InHf₂NS₂ (space group R3̄m, no. 166); DFT (r2SCAN); modulus of rigidity (G) 32 GPa; tensile modulus 83 GPa
GaHfSe₃ (space group P3̄m1, no. 164); r2SCAN+rVV10; density ρ 6.47 g/cc; decomposition energy ΔEd (compound minus competing phases) 2 meV atom⁻¹; energy of cohesion 4.76 eV/atom
InGa₂As₃ (space group Cmc2₁, no. 36); hybrid DFT (HSE06); calculated E_gap 1.07 eV
YAl₃C₃ (space group P6₃/mmc, no. 194); DFT (r2SCAN); density ρ 3.91 g/cc; energy of cohesion 5.83 eV/atom
Ba₄Al₆O₁₂(O₂) (space group I4̄2m, no. 121); DFT (r2SCAN); mean atomic volume 17.6 A^3/atom
Li2BeO2 (space group I-42d); DFT (r2SCAN); enthalpy of formation -2.39 eV/atom
Mn₅FeCr₆N₁₂ (space group P4/mmm, no. 123); DFT (r2SCAN); modulus of rigidity (G) 162 GPa; tensile modulus 396 GPa
Au₂Cr₃O₁₂ (space group I4₁/a, no. 88); r2SCAN+U; calculated E_gap 0.28 eV
Al₂₄ZrGe₄TcO₄₈ (space group P2, no. 3); DFT (r2SCAN) (remark: the magnetic order is undecided); total magnetic moment per atom 0.04 μ_B/atom
Sr₂Mg₂Sb₂Te (space group R3̄m, no. 166), (011̄5) facet; r2SCAN+rVV10; ionization potential (IP) 4.14 eV
V₂O₅·3H₂O (space group P1, no. 1); r2SCAN+rVV10; mean atomic volume 10.2 A^3/atom
BiAlTeO₆ (space group P312, no. 149), (0001) facet, same facet, different termination; DFT (r2SCAN) (remark: may be polar); surface formation energy 2.36 J m⁻²
Co₈Ga₇Ge₅ (space group P3m1, no. 156); DFT (r2SCAN); enthalpy of formation -0.13 eV/atom
Hf₂₆C (space group Im3̄m, no. 229); DFT (r2SCAN); enthalpy of formation 0.22 eV/atom
Ba₅W₄O₁₅ (space group P6₃/mmc, no. 194); DFT (r2SCAN); density ρ 8.15 g/cc; decomposition energy ΔEd (compound minus competing phases) 75 meV atom⁻¹; energy of cohesion 6.29 eV/atom; DOS at the Fermi level 0.19 per eV per atom
Sn₃Si₂O(PO₄)₆ (space group R3̄, no. 148); DFT (r2SCAN); total magnetic moment per atom 0.00 μ_B/atom
Al₂HfO₅ (space group Cmcm, no. 63); r2SCAN, of the electrons alone, at long wavelengths; birefringence δ 0.072; refractive index 1.827
RbBaBiF₆ (space group P6̄, no. 174); r2SCAN+U; calculated Eg (direct) 5.87 eV
Cu2MgSiSe3S (space group Pmn21), carriers: holes; hybrid DFT (HSE06); mh* in the lightest direction (HSE06) 0.44 m_0; HSE06 hole effective mass along the heaviest direction 2.13 m_0; assured HSE06 hole DOS effective mass 0.90 m_0; Nv*K* for holes (HSE06) 1.1; assured hole Fermi surface complexity factor (HSE06) 0.9; smallest HSE06 direct gap between the top two valence bands near the band edge 0.17 eV
Ta3In2C2 (space group P-3m1), (01-12) surface, slab: large; RPBE; energy of adsorption of CO (GGA-RPBE) -1.18 eV
CdGa15As15Po (space group Cm); r2SCANh; total magnetic moment per atom 0.00 μ_B/atom
BaPdCd2 (space group Cmcm); DFT (r2SCAN); enthalpy of formation -0.51 eV/atom
α-VO(SO₄), (001) facet; r2SCAN+U; ionization potential (IP) 6.77 eV
Pt₃AgSn₄ (space group Cmce, no. 64), Hᵢ; DFT (r2SCAN); Eb of one added H atom -0.73 eV; excess volume of the cell with one added H atom over the pristine cell 5.1 Å³; total magnetic moment of the cell with one extra H atom relative to the pristine cell 0.00 μB
Hf₃Ru₂Tl₂ (space group I4/mmm, no. 139); DFT (r2SCAN); mean atomic volume 20.1 A^3/atom
Sr₄Ga₂HfWO₁₂ (space group P4/m, no. 83); DFT (r2SCAN); density ρ 6.99 g/cc; energy of cohesion 6.02 eV/atom
Li₂CaSiO₄ (space group I4̄2m, no. 121); r2SCAN+rVV10; total magnetic moment per atom 0.00 μ_B/atom
TlIn₅Hf₂(BO₃)₈ (space group R3̄, no. 148); DFT (r2SCAN); enthalpy of formation -2.50 eV/atom
NbWO₄ (space group P1̄, no. 2); DFT (r2SCAN); enthalpy of formation -2.41 eV/atom
Zn₂VReO₈ (space group C2, no. 5); DFT (r2SCAN); calculated Eg (direct) 2.83 eV
Ta₂Fe₃Si (space group P6₃/mmc, no. 194); DFT (r2SCAN); largest local moment 2.13 μB; μ_0M_s 0.00 T; absolute value of the spin polarization at EF 0.00 %; energy of the lowest non-ferromagnetic order relative to the ferromagnetic state -17 meV per magnetic atom
K₂Ca₃Rh₉P₇ (space group P6̄, no. 174), (213̄0) facet; r2SCAN+rVV10; surface formation energy 1.09 J m⁻²